{"formula": "molybdenum trifluoride", "sg": "No. 167", "xc": "PBEsol", "remark": "not the ground state", "net magnetic moment [μB per atom]": 0.75}
{"formula": "BaCoIn3", "sg": "No. 221", "case": "using the BaRuIn3 cell parameters", "xc": "SOGGA", "remark": "doubtful", "net magnetic moment [μB per atom]": 0.00}
{"formula": "Cs3RbNi2O4", "sg": "Amm2", "xc": "r2SCAN", "net magnetic moment [μB per atom]": 0.40}
{"formula": "nickel diantimonide", "sg": "No. 225", "case": "using the PtSb2 cell parameters", "xc": "optB88-vdW", "net magnetic moment [μB per atom]": 0.00}
{"formula": "CrFeF6", "sg": "No. 148", "xc": "LAK", "remark": "not the ground state", "net magnetic moment [μB per atom]": 1.00}
{"formula": "SrFe2S4", "sg": "No. 87", "case": "using the BaFe2S4 cell parameters", "xc": "TASK", "net magnetic moment [μB per atom]": 0.00}
{"formula": "Rh2MnAl", "sg": "No. 123", "xc": "optB88-vdW", "net magnetic moment [μB per atom]": 1.00}
{"formula": "Sr2Li2CoO2S2", "sg": "I4/mmm", "case": "+1.5% uniaxial strain along [001], other dimensions held", "xc": "LDA", "net magnetic moment [μB per atom]": 0.20}
{"formula": "BaCoNiP2", "sg": "No. 119", "xc": "vdW-DF2", "net magnetic moment [μB per atom]": 0.16}
{"formula": "YCo2P2", "sg": "No. 139", "xc": "AM05", "net magnetic moment [μB per atom]": 0.25}
{"formula": "Heusler TaCo2Ga", "xc": "LDA", "net magnetic moment [μB per atom]": 0.38}
{"formula": "ScCo4Zn", "sg": "No. 216", "case": "+3% axial strain in the [111] direction", "xc": "HSE06", "net magnetic moment [μB per atom]": 1.07}